DFT results

With PBEsol on r2SCAN geometries, we obtain for Li_i in amorphous SrTiO3 (charge +1, Fermi level at mid-gap, mean over cells' lowest sites) (remark: not checked against measurements; a learned potential made the glass) an insertion energy relative to bulk Li of -2.40 eV and an insertion energy relative to an isolated Li atom of -4.08 eV.
With r2SCAN+rVV10, we obtain for Hf(NMe2)4 adsorbed on a free monolayer of WSe2 (coverage 0.66 per nm², intact) a net atoms-in-molecules (Bader) charge on the adsorbate of 0.01 e and an adsorption-induced change in vacuum level, ΔE_vac of -0.15 eV.
With PBEsol on HSE06 geometries, we obtain for Sn on In's site next to a vacancy of In in bixbyite In2O3 (Ia-3) (charge -1, spin 1/2, on the In site with 6 O at a mean 2.18 Å and the In site with 6 O at a mean 2.19 Å, about C1 symmetry, nucleus: In with 6 O at 2.08 to 2.28 Å, 2.28 Å from the atom with the most spin) (remark: this charge is never the stable one; the isotropic part lacks core polarization) an isotropic hyperfine coupling constant a_iso for ¹¹⁵In of -114 MHz and an axial component of the ¹¹⁵In hyperfine tensor, (A∥ − a_iso)/2 of -1.14 MHz.
With HSE06 on r2SCAN geometries, we obtain for an O atom (bonded to 1 In and 3 Zn; 3.79 Å from the defect) at interstitial H (charge -1; as H on metal; nearest metals Ga at 1.5 Å, Ga at 2.3 Å, Zn at 2.5 Å, Zn at 3.0 Å and Ga at 3.1 Å) in amorphous In-Ga-Zn oxide (In:Ga:Zn = 1:1:4) (remark: such values missed their lab check; a learned potential made the glass; usually not the lowest form at this charge) a C_Q (e²qQ/h) of ¹⁷O of 1.79 MHz.
With r2SCAN ΔSCF on r2SCAN+rVV10 geometries, we obtain for an N atom (in a molecule with no bond to the surface; bonded to 2 C and Si; accepting an H bond from O; one of 2 alike) of intact adsorbed SiMe2(NMe2)2 on amorphous SiO2 with a surface OH density of 4.1 nm⁻² (coverage 0.69 per nm²) (remark: its lab check passed, but had no case like this; one small patch, and a learned potential made the glass; the surface is metastable, as it has a lower form) an EB(N 1s) (adsorbate-free surface E_vac = 0, calibrated to one experimental line) of 404.67 eV.
With r2SCAN on HSE06 geometries, we obtain for a sulfur substitutional on oxygen in monoclinic HfO2 (charge +1, spin 1/2, on the O site with 3 Hf at a mean 2.08 Å, about C1 symmetry, nucleus: O with 4 Hf at 2.13 to 2.29 Å, 2.92 Å from the atom with the most spin) (remark: this charge is never the stable one) an e²qQ/h for ¹⁷O of -0.86 MHz and a site spin magnetisation (Voronoi-cell integration) of 0.016 electrons.
Calculations on the second transition state in the aqueous cleavage of the Ge-Ge bond of Ge(GeH3)(OH)2-GeH3 (a cluster model of germanium) by HF with acetic acid (3 further explicit waters, etchant at 1 mol/L, its parts already together, associative path; at this point: Ge-Ge breaks and H transfer) with B3LYP-D4/C-PCM yield a Ge–Ge distance to the leaving group of 3.621 angstrom and a modulus of the imaginary frequency ωi of 30 cm^-1.
Calculations on CCHC(C)CHCHCC adsorbed on the Ru(0001) surface precovered with 2.0 × 10^14 CN/cm² (1.02 nm² cell) with rev-vdW-DF2 yield a net QTAIM charge on the adsorbate of -1.44 e, a change in work function due to adsorption of -0.75 eV and a highest harmonic vibrational frequency of the adsorbate of 3100 cm^-1.
Calculations on the nearest metal to an H on metal at interstitial H (charge -1) in amorphous multicomponent oxide with In, Ga and Zn cations in a mole ratio of 4:1:1 with r2SCAN ΔSCF (remark: not checked against measurements; a learned potential made the glass; some sites aren't minima in HSE06; some sites include a lasting rearrangement of the glass; most sites probably have a lower form) yield an In 3d binding energy shift scatter (1σ, 11 sites where the selected atom is In) of 0.18 eV.
Calculations on a shorted PbZr0.5Ti0.5O3 FeCAP (P4mm phase, (001) orientation) with NbO2-terminated SrNbO3(001) on both sides (17 cation planes thick, ending in PbO, ordered alloy, cubic perovskite SrNbO3 strained to fit the film, abrupt single-domain model) with RPBE on r2SCAN+rVV10 geometries (remark: the same calculation in HSE06 missed its lab check; sensitive to spin; carriers spilled into the film in r2SCAN+rVV10, so barriers and fields reflect a pinned band edge, not the interface) yield a φBn at the interface where P points from the electrode into the film of 0.11 eV, a Φn (P pointing toward the interface) of -0.38 eV, a φBp at the interface where P points from the electrode into the film of 2.39 eV and a φBp at the interface where P points from the film into the electrode of 2.87 eV.
Calculations on Mo_Nb in Nb(110) (site depth 4.6 Å) with BEEF-vdW on rescaled rev-vdW-DF2 geometries (remark: the same calculation in rev-vdW-DF2 missed its lab check on pure metals) yield a formation energy of substitutional Mo on the Nb site (referenced to the elemental solids) of -0.26 eV.
Calculations on the elementary step CH3CH(CH2)CH3* → CH3C(CH2)CH3* + H* at the Al/Co-terminated (110) surface of CoAl with harmonic transition-state theory on RPBE//rev-vdW-DF2 yield a log10 k_fwd (s⁻¹) at 200 °C of 8.9, a log10 k_fwd (s⁻¹) at 300 °C of 9.4, a log10 k_fwd (s⁻¹) at 400 °C of 9.8 and a log₁₀(k_−1/s⁻¹), reverse step, per site with θ = 1 for each reacting adsorbate, T = 300 °C of 6.0.
With optB88-vdW//PBE0-D3(BJ), we obtain for the gas-phase reaction cyclo[C(CH2CH3)(SiCl3)CHCHCHCH] → cyclo[C(CHCH3)CHCHCHCH] + SiHCl3 (remark: the same calculation in ωB97M-V missed its lab check on main-group barriers) a ΔH‡ at 298 K for one step of 274.8 kJ/mol.
With r2SCAN+rVV10 with PBEsol's Born charges and ε∞, we obtain for SrTiO3 with the perovskite structure ((001) film clamped to the lattice of LaNiO3, space group I4cm, pseudocubic axes a ≤ b, single domain at 0 K and fixed strain) (remark: this method missed its lab check; the cell is polar, so this may be a frozen ferroelectric's response; omits the quantum motion that keeps real SrTiO3 non-polar) a directionally averaged static relative permittivity εr of 76.3, a static dielectric constant εs normal to the film plane of 48.4, a static εr (E ∥ a) of 90.2, a static dielectric tensor component εbb of 90.2 and an εc(0) of 48.4.
With detailed balance with unit sticking on r2SCAN+rVV10//rev-vdW-DF2, we obtain for SiF3I/NiSi(010) (Ni/Si-terminated, axis convention b < a < c) (remark: the same calculation in rev-vdW-DF2 missed its lab check on binding energies) a log10 of the rate constant for desorption in s⁻¹ at 200 °C of 11.7, a log10 of the rate constant for desorption in s⁻¹ at 300 °C of 12.4 and a log10 of the rate constant for desorption in s⁻¹ at 400 °C of 12.8.
Calculations on an isolated slab with 8 metal-atom layers built from bulk P21/c ZrO2 in the (-111) orientation (in-plane lattice relaxed, with areas as cut, bare) with one-shot HSE06 on r2SCAN+rVV10 orbitals and geometries (remark: not checked against measurements; the k-mesh can miss a band edge) yield a mean IE of the two faces of 7.64 eV, a mean electron affinity of the two faces of 2.61 eV and a calculated band-gap energy (counting any surface states) of 5.03 eV.